When polar orthorhombic (Pca21) Hf0.5Zr0.5O2 with Al on 6.25% of the cation sites and H on 3.12% of the anion sites (stress-free, one quasi-random Hf15Zr15Al2O62H2 cell, single domain, axis 1 the long one and 3 along the polarization as counted from fluorite) is calculated with DFT (r2SCAN) (remark: not checked against measurements), the e33 piezoelectric coefficient is -1.42 C m⁻², the e31 piezoelectric coefficient is -1.84 C m⁻², the e32 piezoelectric coefficient is -1.49 C m⁻², the e15 piezoelectric coefficient is -0.33 C m⁻² and the e24 piezoelectric coefficient is 0.76 C m⁻². We ran DFT (r2SCAN) on polar orthorhombic (Pca21) HfO2 with Mg on 6.25% of the cation sites and W on 6.25% of the cation sites (stress-free, one quasi-random Hf28Mg2W2O64 cell, single domain, axis 1 the long one and 3 along the polarization as counted from fluorite) (remark: not checked against measurements) and found that its e33 piezoelectric coefficient is -1.43 C m⁻², its e31 piezoelectric coefficient is -2.50 C m⁻², its e32 piezoelectric coefficient is -1.55 C m⁻², its e15 piezoelectric coefficient is -0.41 C m⁻² and its e24 piezoelectric coefficient is 0.61 C m⁻². When cation-codoped polar orthorhombic HfO2 containing Sc (3.12% of cation sites) and P (3.12% of cation sites) (unstressed, one Hf30ScPO64 special quasi-random structure, single-domain, long axis labelled 1, positive 3 along the polarization relative to the fluorite parent phase) is calculated with DFT (PBEsol) (remark: not checked against measurements), the e33 piezoelectric coefficient is -1.18 C m⁻², the e31 piezoelectric coefficient is -1.72 C m⁻², the e32 piezoelectric coefficient is -1.47 C m⁻², the e15 piezoelectric coefficient is -0.22 C m⁻² and the e24 piezoelectric coefficient is 0.66 C m⁻². We ran DFT (LDA) on polar orthorhombic (Pca2_1) Hf0.5Zr0.5O2, Gd on 6.25% of cation sites, Ge on 3.12% of cation sites, compensating O vacancies on 1.56% of O sites (unstressed, one Zr15Hf14Gd2GeO63 special quasi-random structure, single-domain, long axis labelled 1, positive 3 along the polarization relative to the fluorite parent phase) (remark: not checked against measurements; functionals disagree widely) and found that its e33 piezoelectric coefficient is -1.38 C m⁻². When N/Cl anion-codoped Pca21 ZrO2, N on 1.56% and Cl on 1.56% of the anion sublattice (stress-free Zr32O62NCl cell, monodomain, 1 = long axis, 3 = polarization direction with fluorite as the nonpolar reference) is calculated with hybrid DFT (HSE06) (remark: not checked against measurements), the e33 piezoelectric coefficient is -1.47 C m⁻², the e31 piezoelectric coefficient is -2.17 C m⁻², the e32 piezoelectric coefficient is -1.89 C m⁻², the e15 piezoelectric coefficient is -0.36 C m⁻² and the e24 piezoelectric coefficient is 0.61 C m⁻². We ran DFT (PBEsol) on polar orthorhombic (Pca21) HfO2 with Si on 3.12% of the cation sites and Ce on 3.12% of the cation sites (stress-free, one quasi-random Hf30SiCeO64 cell, single domain, axis 1 the long one and 3 along the polarization as counted from fluorite) (remark: not checked against measurements) and found that its e33 piezoelectric coefficient is -1.50 C m⁻², its e31 piezoelectric coefficient is -1.87 C m⁻², its e32 piezoelectric coefficient is -1.47 C m⁻², its e15 piezoelectric coefficient is -0.34 C m⁻² and its e24 piezoelectric coefficient is 0.74 C m⁻². We ran DFT (LDA) on Tb-doped polar orthorhombic ZrO2 (Pca2₁) with Tb on 12.5% of cation sites and charge-compensating vacancies on 3.12% of O sites (unstressed, one Zr28Tb4O62 special quasi-random structure, single-domain, long axis labelled 1, positive 3 along the polarization relative to the fluorite parent phase) (remark: not checked against measurements; a more distorted form of the stress-free polar phase is lower) and found that its e33 piezoelectric coefficient is -1.02 C m⁻², its e31 piezoelectric coefficient is 1.74 C m⁻², its e32 piezoelectric coefficient is -1.02 C m⁻², its e15 piezoelectric coefficient is 0.18 C m⁻² and its e24 piezoelectric coefficient is 0.97 C m⁻². We ran r2SCAN+rVV10 on Pca2₁ HfO2 with 3.12% Y on cation sites and 1.56% F on anion sites (unstressed, one Hf31YO63F special quasi-random structure, single-domain, long axis labelled 1, positive 3 along the polarization relative to the fluorite parent phase) (remark: not checked against measurements) and found that its e33 piezoelectric coefficient is -1.38 C m⁻², its e31 piezoelectric coefficient is -1.53 C m⁻², its e32 piezoelectric coefficient is -1.43 C m⁻², its e15 piezoelectric coefficient is -0.23 C m⁻² and its e24 piezoelectric coefficient is 0.63 C m⁻². We ran r2SCAN+rVV10 on cation-deficient wurtzite Zn0.67Mg0.33O with 6.25% of cation sites vacant to compensate Sc on 12.5% of cation sites (zero stress, one Zn23Mg16Sc6O48 special quasirandom structure (SQS), single-domain) (remark: not checked against measurements; functionals disagree widely) and found that its e33 piezoelectric coefficient is 2.83 C m⁻². We ran DFT (LDA) on wurtzite ZnO with Ga on 12.5% of the cation sites and compensating vacancies on 6.25% of the cation sites (stress-free, one quasi-random Zn39Ga6O48 cell, single domain) (remark: not checked against measurements) and found that its e33 piezoelectric coefficient is 1.35 C m⁻², its e31 piezoelectric coefficient is -0.52 C m⁻², its e15 piezoelectric coefficient is -0.46 C m⁻² and its substrate-clamped piezoelectric coefficient (e31,f) is -1.21 C m⁻². We ran DFT (LDA) on N/H anion-codoped Pca21 HfO2, N on 1.56% and H on 1.56% of the anion sublattice (stress-free Hf32O62NH cell, monodomain, 1 = long axis, 3 = polarization direction with fluorite as the nonpolar reference) (remark: not checked against measurements) and found that its e33 piezoelectric coefficient is -1.30 C m⁻², its e31 piezoelectric coefficient is -1.20 C m⁻², its e32 piezoelectric coefficient is -1.33 C m⁻², its e15 piezoelectric coefficient is -0.15 C m⁻² and its e24 piezoelectric coefficient is 0.66 C m⁻². When Si-substituted Pca2₁ Hf0.75Zr0.25O2, 3.12% of cation sites (unstressed, one Hf23Zr8SiO64 special quasi-random structure, single-domain, long axis labelled 1, positive 3 along the polarization relative to the fluorite parent phase) is calculated with r2SCAN+rVV10 (remark: not checked against measurements), the e33 piezoelectric coefficient is -1.58 C m⁻², the e31 piezoelectric coefficient is -1.97 C m⁻², the e32 piezoelectric coefficient is -1.51 C m⁻², the e15 piezoelectric coefficient is -0.41 C m⁻² and the e24 piezoelectric coefficient is 1.02 C m⁻². When cation-codoped polar orthorhombic ZrO2 containing Zn (6.25% of cation sites) and W (6.25% of cation sites) (unstressed, one Zr28Zn2W2O64 special quasi-random structure, single-domain, long axis labelled 1, positive 3 along the polarization relative to the fluorite parent phase) is calculated with DFT (PBEsol) (remark: not checked against measurements), the e33 piezoelectric coefficient is -1.64 C m⁻², the e31 piezoelectric coefficient is -2.21 C m⁻², the e32 piezoelectric coefficient is -1.91 C m⁻², the e15 piezoelectric coefficient is -0.30 C m⁻² and the e24 piezoelectric coefficient is 0.79 C m⁻². We ran hybrid DFT (HSE06) on polar orthorhombic (Pca21) HfO2 with C on 3.12% of the anion sites and compensating vacancies on 3.12% of the O sites (stress-free, Hf32C2O60 cell, single domain, axis 1 the long one and 3 along the polarization as counted from fluorite) (remark: not checked against measurements) and found that its e33 piezoelectric coefficient is -1.14 C m⁻², its e31 piezoelectric coefficient is -1.60 C m⁻², its e32 piezoelectric coefficient is -1.05 C m⁻², its e15 piezoelectric coefficient is -0.11 C m⁻² and its e24 piezoelectric coefficient is 0.63 C m⁻². When wurtzite GaN with Cr on 8.33% of the cation sites (stress-free, one quasi-random Ga44Cr4N48 cell, single domain) is calculated with DFT (r2SCAN) (remark: not checked against measurements; the gap is narrow, which makes responses unsure), the e33 piezoelectric coefficient is 0.78 C m⁻², the e31 piezoelectric coefficient is -0.37 C m⁻², the e15 piezoelectric coefficient is -0.21 C m⁻² and the substrate-clamped piezoelectric coefficient (e31,f) is -0.59 C m⁻². When cation-codoped polar orthorhombic Hf0.5Zr0.5O2 containing Sc (9.38% of cation sites) and V (9.38% of cation sites) (unstressed, one Hf13Zr13Sc3V3O64 special quasi-random structure, single-domain, long axis labelled 1, positive 3 along the polarization relative to the fluorite parent phase) is calculated with hybrid DFT (HSE06) (remark: not checked against measurements; functionals disagree widely), the e33 piezoelectric coefficient is -0.68 C m⁻².